At the transition-state theory on r²SCAN+rVV10 (no better than guessing on published processes) level, the initial uptake of bis(1-dimethylamino-2-propoxo)copper with no inhibitor on bare TiN(100) compared with a-Si3N4 terminated by 4.3 NH2 and 4.3 NH groups per nm² (precursor at 10 Pa) (remark: this method missed its lab check on sticking probabilities; first steps on ideal surfaces, not a film's selectivity; one patch of a glass that a learned potential made; the slab has a lower form; this approach missed its lab check on selectivity; uptake on TiN(100) may be too high) shows a log₁₀ of the uptake selectivity ratio, TiN(100) over Si3N4, at 250 °C of 2.2 and a log₁₀ of the uptake selectivity ratio, TiN(100) over Si3N4, at 350 °C of 2.6.